DFT results

* amorphous In-Ga-Zn oxide (In:Ga:Zn = 4:1:1), O atom (bonded to 2 In and 1 Zn; 3.77 Å from the defect) at interstitial H (charge -1; as a hydroxyl; nearest metals In at 2.4 Å, In at 2.4 Å, In at 2.5 Å, In at 2.9 Å and Ga at 3.0 Å): LAK on r²SCAN geometries (remark: such values missed their lab check; a learned potential made the glass; metals trap two of the electrons, and in HSE06 such forms are almost never as stable as charge +1; includes a lasting rearrangement of the glass) ¹⁷O QCC (C_Q) 4.52 MHz
* interstitial H near the interface of Si<sub>3</sub>N<sub>4</sub> on the polar faces of Al<sub>0.25</sub>Ga<sub>0.75</sub>N, 3.6 Å into the Al0.25Ga0.75N from interface 1, the metal face, (0001), of Al0.25Ga0.75N against Si3N4, bonded to 1 N at charge +1, bonded to 1 Al + 2 Ga at charge -1: r²SCAN (remark: one site in one model; its depth differs with its charge; the same calculation in HSE06 missed its lab check) (+1/-1) charge transition level above the VBM of Al<sub>0.25</sub>Ga<sub>0.75</sub>N 2.35 eV